DFT results

* Ga–N bond breaking in Ga(OH)F(H2O)-NHGa(OH)2(H2O) (GaN model cluster) by H2O2(aq) with its O–O bond retained, plus 3 explicit H2O, etchant conc. 1 M, route beginning with attachment of the incoming group to the metal: B3LYP-D4/C-PCM (remark: this method missed its lab check; the metal has fewer neighbors than in many solids, so may react far more easily than its film; the metal may hold too few waters; ωB97M-V's barriers on metals are below measured ones; forms with a further bridge, which can be much lower, were left out) Gibbs energy rise at 25 °C (between the two points that set ωB97M-V's barrier) 74.7 kJ/mol
* HfZrO4 (HZO) [Pc], substitutional W on the Hf site complexed with substitutional Si on the Hf site (W_Hf–Si_Hf), ferroelectric orthorhombic phase with alternating (001) planes of Hf and Zr, q = +2: DFT (r2SCAN) (remark: such values missed their lab check) initial-state O 1s binding-energy shift from the perfect crystal (one atom 1.3 Å from the defect's centre) 0.22 eV, initial-state O 1s binding-energy shift from the perfect crystal (one atom 1.5 Å from the defect's centre) 0.82 eV, initial-state O 1s binding-energy shift from the perfect crystal (one atom 2.1 Å from the defect's centre) 0.40 eV, initial-state O 1s binding-energy shift from the perfect crystal (one atom 2.5 Å from the defect's centre, the lower in value of 2 sorts there) 0.63 eV, initial-state O 1s binding-energy shift from the perfect crystal (one atom 2.5 Å from the defect's centre, the higher in value of 2 sorts there) 0.76 eV, initial-state O 1s binding-energy shift from the perfect crystal (one atom 2.9 Å from the defect's centre, the lower in value of 2 sorts there) -0.15 eV
* Sn in place of one Si atom 4.6 Å below the Si/Ti-terminated C54-TiSi2(131) surface, axes a < b < c: RPBE on rescaled rev-vdW-DF2 geometries (remark: the same calculation in rev-vdW-DF2 missed its lab check on pure metals) substitution energy (Sn taken from solid α-Sn, Si returned to solid Si) 1.43 eV
* clean m-HfO2(001), surface Hf atom (bonded to 6 O, and to O of the adsorbate; 1.2 Å below the adsorbate-free surface's top heavy atom) beside intact adsorbed CoCp(CO)2, surface coverage 0.95 nm⁻²: PBEsol ΔSCF on r2SCAN+rVV10 geometries (remark: its lab check passed, but had no case like this; the surface is metastable, as it has a lower form; its calibration, in a metal, may not carry over; a bond of the surface opens; less sure, as electrons probably drifted into a level that the hole pulls down; less sure for a transition metal in a compound) core-level Hf 4f7/2 binding energy (from the vacuum level of the adsorbate-free surface, calibrated to one measured line) 21.66 eV
* NH2(ads) on (Al,Co)-terminated CoAl(110) with AlCl(ads) already present at 6.6 nm⁻², supercell area of 0.91 nm²: RPBE//rev-vdW-DF2 (remark: the same calculation in rev-vdW-DF2 missed its lab check on clean surfaces) formation energy (against NH3(g) and H2(g)) 0.22 eV, change in adsorption energy from the clean surface (positive if weaker) 0.34 eV
* the third transition state in the aqueous cleavage of the Si-O bond of Si(OSiH3)F2-OSiH3 (a cluster model of SiO2) by F⁻, 6 further explicit waters, etchant at 1 mol/L, associative path; at this point: 2 H transfers: B3LYP-D4/C-PCM Si-O distance (bond to the leaving group) 1.791 Å, magnitude of the imaginary frequency 638 cm-1
* orthorhombic IrSi (iridium monosilicide) [Pnma], V_Si–Br complex, Br adjacent to 6 Ir and 4 Si: DFT (r2SCAN) shortest Br-Ir distance 2.57 Å, shortest Br-Si distance 2.91 Å, distance of Br from the nearest ideal Si site (a vacated one) 0.11 Å
* amorphous In-Ga-Zn-O (In:Ga:Zn = 4:1:1), O atom (bonded to 2 Ga and 1 Zn; 3.42 Å from the defect) at an O vacancy holding one H (charge +1; as H on metal; the missing O was bonded to 2 In, 1 Ga and 1 Zn; nearest metals Ga at 1.6 Å, Zn at 2.1 Å, In at 2.4 Å, In at 2.5 Å and Ga at 3.2 Å): HSE06 on r2SCAN geometries (remark: such values missed their lab check; a learned potential made the glass) quadrupole coupling C_Q of ¹⁷O 5.44 MHz
* a-Si3N4 with 4.3 NH2/nm² and 4.3 NH/nm², C atom (in a molecule with no bond to the surface; bonded to H and 2 C; one of 5 alike) of intact adsorbed aniline, surface coverage 0.86 nm⁻²: r2SCAN ΔSCF on r2SCAN+rVV10 geometries (remark: its lab check passed, but had no case like this; one small patch, and a learned potential made the glass; the surface is metastable, as it has a lower form) core-level C 1s binding energy (from the vacuum level of the adsorbate-free surface, calibrated to one measured line) 288.59 eV
* amorphous In-Ga-Zn-O (In:Ga:Zn = 5:1:3), In atom (bonded to 6 O at 2.10 to 2.42 Å), pristine, quenched model 5: DFT (r2SCAN) (remark: such values missed their lab check, which had only other elements; a learned potential made the glass) quadrupole coupling C_Q of ¹¹⁵In -166 MHz, field-gradient asymmetry η 0.44
* diamond (carbon), substitutional Mo (Mo_C), charge +1, spin 1/2, about C2v symmetry, nucleus: C with 4 C at 1.52 to 1.55 Å, 3.91 Å from the atom with the most spin, mean of 4 alike: DD-PBE0 on HSE06 geometries isotropic ¹³C hyperfine coupling a 2.25 MHz, axial ¹³C hyperfine coupling b (A∥ = a + 2b) 0.60 MHz, net spin on the atom (in its Voronoi cell) 0.003 electrons
* OH⁻-mediated W–O bond scission in the WO3 model cluster WO2(OH)-OWO2OH in water, 1 M etchant, +4 explicit H2O, hydrolytic cleavage: ωB97M-V/SMD//B3LYP-D4 (remark: this method missed its lab check; includes the metal's uptake of water; the metal may hold too few waters; forms with a further bridge, which can be much lower, were left out) Gibbs energy of the transition state relative to the separated reactants (W-O breaks, 25 °C) -87.0 kJ/mol, Gibbs energy of the product complex relative to the separated reactants (25 °C) -99.8 kJ/mol